Simulation summary

| Formula | Space group | Case | Method | Calculated E_g (direct) [eV] |
|---|---|---|---|---|
| K2TaNbO6 | P4/mmm | at 8 GPa | LDA | 2.031 |
| ordered Bi2Se0.5Te2.5 | - | ultrathin sheet | HSE06@PBE | 1.771 |